Simulation summary

- removal of one neutral OH fragment from the free MoF4(OH)⁻ ion to leave MoF4⁻: ωB97M-V//ωB97X-D3(BJ) (remark: not checked against measurements) fragmentation energy at 0 K 3.82 eV
- dissociation of PHF⁻ into PH⁻ and F in the gas phase: ωB97M-V//ωB97X-D3(BJ) (remark: not checked against measurements) fragmentation energy at 0 K 4.80 eV